{"compound": "ScTi3Sn2N2", "space_group": "P3m1", "method": "DFT (r2SCAN)", "nearest neighbours (Ti–N) [Å]": 2.11, "nearest neighbours (Sc–N) [Å]": 2.19, "nearest neighbours (Ti–Sn) [Å]": 2.92}
{"compound": "titanium tin fluoride TiSnF6", "space_group": "P2/c", "method": "r2SCAN+rVV10", "nearest neighbours (Ti–F) [Å]": 1.80, "nearest neighbours (Sn–F) [Å]": 2.16}
{"compound": "U(PO4)F", "space_group": "Pnma", "method": "r2SCAN+U", "nearest neighbours (P–O) [Å]": 1.52, "nearest neighbours (U–O) [Å]": 2.25, "nearest neighbours (U–F) [Å]": 2.27}
{"compound": "YHf2Ir3 intermetallic", "space_group": "P4/mmm", "method": "DFT (r2SCAN)", "nearest neighbours (Hf–Ir) [Å]": 2.74, "nearest neighbours (Y–Ir) [Å]": 3.09}
{"compound": "C11H14O3S2", "space_group": "P2_1", "method": "r2SCAN+rVV10", "nearest neighbours (C–H) [Å]": 1.08, "nearest neighbours (C–O) [Å]": 1.21, "nearest neighbours (C–C) [Å]": 1.39, "nearest neighbours (O–S) [Å]": 1.45, "nearest neighbours (C–S) [Å]": 1.76}
{"compound": "rubidium beryllium gallium bromide RbBeGaBr4", "space_group": "P2_1/m", "method": "r2SCAN+rVV10", "nearest neighbours (Be–Br) [Å]": 2.17, "nearest neighbours (Ga–Br) [Å]": 2.98, "nearest neighbours (Rb–Br) [Å]": 3.36}
{"compound": "Ba2Pd2In intermetallic", "space_group": "C2/c", "method": "DFT (r2SCAN)", "nearest neighbours (Pd–In) [Å]": 2.82, "nearest neighbours (Ba–Pd) [Å]": 3.33}
{"compound": "sodium thallium rhodium oxide NaTl2Rh3O8", "space_group": "R3m", "method": "DFT (r2SCAN)", "nearest neighbours (Rh–O) [Å]": 2.00, "nearest neighbours (Na–O) [Å]": 2.22, "nearest neighbours (Tl–O) [Å]": 2.24}
{"compound": "cesium sodium tin bromide CsNaSnBr4", "space_group": "P2_1/m", "method": "r2SCAN+rVV10", "nearest neighbours (Na–Br) [Å]": 2.70, "nearest neighbours (Sn–Br) [Å]": 2.79, "nearest neighbours (Cs–Br) [Å]": 3.39}
{"compound": "Y6SeS5", "space_group": "C2/m", "method": "DFT (r2SCAN)", "nearest neighbours (Y–S) [Å]": 2.69, "nearest neighbours (Y–Se) [Å]": 2.88}
{"compound": "scandium platinum silicide ScPtSi2", "space_group": "Cmcm", "method": "DFT (r2SCAN)", "nearest neighbours (Pt–Si) [Å]": 2.34, "nearest neighbours (Si–Si) [Å]": 2.34, "nearest neighbours (Sc–Si) [Å]": 2.88}
{"compound": "Rb2AuTaS4", "space_group": "Fddd", "method": "r2SCAN+rVV10", "nearest neighbours (Ta–S) [Å]": 2.30, "nearest neighbours (Au–S) [Å]": 2.50, "nearest neighbours (Rb–S) [Å]": 3.39}